Simulation summary

Task: estimate the DFT (r2SCAN) result for Co substituting for Si at the coincidence interface of B20 CoSi(001) with TiN(001) (substituting for Si 0.8 Å from the interface plane, one antisite atom per 0.77 nm², matched at 4:9 surface cells, rotated by 0°, TiN strained by -2.4% and -2.4%) (remark: not checked against measurements; an idealized interface, with no sites tried inside the TiN; the host has moments that may be an artifact; the interface was relaxed in a higher electronic state).
Answer: segregation energy from substitutional solution in the CoSi bulk (negative when the solute is bound) -0.62 eV

Task: estimate the DFT (r2SCAN) result for B replacing Si at the commensurate interface of B20 CoSi(001) with O-terminated α-quartz SiO2(0001) (most open Si site substituted (one solute per 1.54 nm²), 8:7 commensurate cells, misorientation 0°, SiO2 strains 2.9% and 1.8%) (remark: not checked against measurements; an idealized interface, with no sites tried inside the SiO2; the partner has distorted; the host has moments that may be an artifact; the interface was relaxed in a higher electronic state).
Answer: segregation energy from substitutional solution in the CoSi bulk (negative when the solute is bound) -0.58 eV